According to HSE06, the Σ29 (423)[11-2] symmetric tilt grain boundary in diamond-cubic C (remark: from thin grains and few k-points, so it can be tenths of an eV off) has a calculated band-gap energy of 5.72 eV, a topmost occupied level with respect to the bulk VBM of -0.21 eV and an energy of the lowest empty state relative to the bulk conduction-band edge of 0.16 eV.